Computed values

[HSE06 on r2SCAN geometries] amorphous InGaZnO4 (cooled at 270 K/ps), Ga atom (bonded to 4 O; to 5 O without the defect; 2.36 Å from the defect) at an O vacancy (charge 0; the missing O was bonded to 2 In and 1 Ga; nearest metals In at 1.7 Å, In at 2.1 Å, Ga at 2.4 Å, Ga at 3.1 Å and Ga at 3.4 Å) (remark: such values missed their lab check; a learned potential made the glass; the structure isn't a minimum in HSE06): gallium-71 quadrupolar coupling C_Q = -20.0 MHz